Calculated properties

CrSi6Ta2 (No. 21)
functional: r2SCAN
log moment slope with log volume: 4.39
hydrostatic bulk modulus: 177 GPa

CaCo2P2 (No. 139)
functional: r2SCAN
log moment slope with log volume: 0.44
hydrostatic bulk modulus: 94.5 GPa